Calculated properties

Within r2SCANh, ordered Cu2ZnSiTe0.5Se3.5 (space group Cc) (intermediate defect pair) (remark: doubtful: it includes the strain energy of another functional's geometry) is found to have an energy change ΔE on forming the pair from isolated defects of -0.051 eV.
MgAg2GeTe4 (space group I-42m) was studied in HSE06 hybrid DFT, where its computed E_LUMO − E_HOMO equals 0.788 eV.
the calcium zirconium vanadium oxide CaZrV2O8 (space group I-4m2) was studied in r2SCAN meta-GGA, where its polycrystalline shear modulus in the Voigt-Reuss-Hill approximation equals 57.79 GPa, its polycrystalline Young's modulus (Hill) equals 153.5 GPa, its elastic stiffness coefficient c11 equals 266.0 GPa, its elastic stiffness coefficient c12 equals 55.89 GPa, its elastic stiffness coefficient c13 equals 91.87 GPa and its elastic stiffness coefficient c33 equals 349.2 GPa.
Within GGA-PBEsol, a neutral Ir vacancy (site 2 of 3) in Mo2Ir5Pt (space group Amm2) (32-atom cell) is found to have an electronic density of states near the Fermi level (within about 0.4 eV) of 0.731 states/eV per atom.